[r2SCAN] intermetallic Th4Pa3Ru3 (P63mc, No. 186): density = 12.60 g/cm³, energy above competing phases = 37 meV/atom, cohesive energy = 6.54 eV/atom, states at Fermi level = 1.32 per eV per atom
[r2SCAN] Cs2ThI3Cl3 (P31m): density = 4.07 g/cm³, energy above competing phases = 38 meV/atom, cohesive energy = 3.70 eV/atom
[PBEsol+DMFT at 600 K with a fixed double counting] SSeV (P3m1, No. 156), double counting: fixed, kelvin: 600: magnetic ions' share of the states at the poorer edge of the gap by DMFT, taken as 0 if there is no gap or a wide band sets it = 0.0 %
[PBE] Y2NCl3 (C2/m): formation energy = -2.17 eV per atom
[r2SCAN] K2TiO3 (potassium titanium oxide) (Cmcm, No. 63): density = 3.04 g/cm³, energy above competing phases = -49 meV/atom, cohesive energy = 5.14 eV/atom [experiment: density 3.1 g/cm³]
[optB86b-vdW] Cs5STe2Tl (Pm, No. 6): density = 4.85 g/cm³
[r²SCAN+rVV10] CsAgPdBr6 (cesium silver palladium bromide) (F-43m, No. 216): formation energy = -0.68 eV per atom
[r²SCAN+rVV10] AsO3Sc (R3m, No. 160): density = 3.89 g/cm³, cohesive energy = 5.74 eV/atom
[r2SCAN] intermetallic EuNi2 (P63/mmc, No. 194): volume = 15.8 Å³ per atom
[r²SCANh] LiSrN (P42/mmc): volume = 17.9 Å³ per atom
[r²SCAN+rVV10] InNbS2 (indium niobium sulfide) (P-6m2, No. 187): density = 5.72 g/cm³, energy above competing phases = 41 meV/atom, cohesive energy = 4.91 eV/atom, states at Fermi level = 0.47 per eV per atom
[r²SCAN+rVV10] NaAg2SrTe4 (sodium silver strontium telluride) (P4mm, No. 99), spin polarisation off: volume = 27.8 Å³ per atom